Computed values

| Crystal | Symmetry | Method | Opposite-spin valence band edge below the VBM [eV] | Opposite-spin conduction band edge above the CBM [eV] |
|---|---|---|---|---|
| Ba<sub>5</sub>Nb<sub>3</sub>O<sub>3</sub>F<sub>20</sub> | P6<sub>3</sub>/m | DFT-r2SCAN | 0.00 | 4.53 |
| K<sub>3</sub>SrNp<sub>2</sub>O<sub>9</sub> | P3m1 | r2SCAN+U | 0.01 | 0.06 |
| CuNpSe2 | P21/c | DFT-r2SCAN | 0.52 | 0.28 |
| CaAg<sub>2</sub>CrF<sub>8</sub> | P2/m | r2SCAN+U | 0.51 | 3.39 |